Simulation summary

DFT-r2SCAN run on amorphous In-Zn oxide (In:Zn = 1:1), Zn atom (bonded to 4 O; 3.64 Å from the defect) at interstitial H (charge -1; as H on metal; nearest metals In at 1.8 Å, In at 2.7 Å, Zn at 2.9 Å, In at 2.9 Å and Zn at 3.5 Å) (remark: not checked against measurements; a learned potential made the glass; the structure isn't a minimum in HSE06; usually not the lowest form at this charge; without the cell's charged background, about 0.2 eV higher per unit of positive charge; with the core hole its sign may differ) finished: Zn 1s XPS binding energy shift (initial-state approximation) referenced to the mean of all Zn sites in the defect-free film = -0.35 eV, Zn 1s binding energy shift in the initial-state approximation, relative to the same atom without the defect = 0.01 eV
ωB97M(2) with measured sublimation enthalpies and rev-vdW-DF2's formation energy of the solid run on reaction 5 Mo(N(CH3)2)4(g) + 3/2 Si2H6(g) → Mo5Si3(s) + 29/2 HN(CH3)2(g) + 11/2 CH3NCH2(g) (remark: the same calculation in ωB97M-V missed its lab check) finished: ΔH_r at 298 K = -7.88 eV
DFT-r2SCAN run on chlorinated rutile TiO2(110), with 2.6 terminal Cl and 2.6 bridging Cl per nm², recoil ejection of Cl from the surface, kick along the outward normal to the Cl atom, which has 1 Cl-Ti bond to the surface and is outermost, 1.15 nm² cell at 0 K finished: Cl–Ti bond length to the surface before the recoil = 2.21 Å, net Bader charge of the kicked chlorine atom prior to recoil = -0.49 e, average Bader charge on the bonded Ti neighbours prior to recoil = 2.22 e
LAK on r2SCAN geometries run on amorphous In-Zn oxide (In:Zn = 5:1), Zn atom (bonded to 5 O; 2.88 Å from the defect) at an O vacancy (charge 0; the missing O was bonded to 3 In; nearest metals In at 1.5 Å, In at 1.9 Å, In at 2.7 Å, In at 2.8 Å and Zn at 2.9 Å) (remark: such values missed their lab check; a learned potential made the glass) finished: ⁶⁷Zn quadrupolar coupling constant C_Q = 17.9 MHz